Calculated properties

## Cd6 S5 Te1 (Cm, monoclinic)
r²SCAN+D3(BJ) results
mean distance from the Cd site to its first shell of neighbours: 2.600 Å

## As1 Ba4 Bi1 Cd2 Sb2 (Pm, monoclinic)
r2SCAN results
mean distance from the Cd site to its first shell of neighbours: 3.117 Å

## Cd3Zn2SeSTe3 (Cm)
HSE06 results
mean distance from the Cd site to its first shell of neighbours: 2.950 Å